{"compound": "Ge2Pd6Si", "space_group": "P-6", "method": "PW91", "remark": "doubtful: it includes the strain energy of another functional's geometry", "energy relative to the composition-weighted average of Pd2Ge and Pd2Si in their P-62m forms [meV/atom]": 5.317}